rVV10 gives a two-dimensional structure of Re1 S3 Se3 W2 (remark: doubtful: it includes the strain energy of another functional's geometry) a formation energy per atom of -0.35 eV atom⁻¹.

DFT-PBE predicts that LiTlSnAs2 [P-4m2] has a formation energy per atom of -0.16 eV atom⁻¹.

DFT-PBEsol gives sylvanite AuAgTe4 (remark: doubtful: it includes the strain energy of another functional's geometry) a formation energy per atom of -0.04 eV atom⁻¹.

DFT-r2SCAN gives Pb2SnTiO6 [P4mm] a formation energy per atom of -2.06 eV atom⁻¹.